Simulation summary

| crystal | space group | case | theory | distance from the Mo atom to its nearest neighbour, P (charge +1) [Å] | displacement of the Mo atom from the lattice site (charge +1) [Å] | distance from the Mo atom to its nearest neighbour, P (charge 0) [Å] | displacement of the Mo atom from the lattice site (charge 0) [Å] | distance from the Mo atom to its nearest neighbour, P (charge -1) [Å] | displacement of the Mo atom from the lattice site (charge -1) [Å] |
|---|---|---|---|---|---|---|---|---|---|
| InAl$_{3}$P$_{4}$ | P$\bar{4}$3m | $\mathrm{Mo_{In}}$, an ordered alloy | DD-RSH-CAM | 2.38 | 0.02 | 2.42 | 0.09 | 2.47 | 0.01 |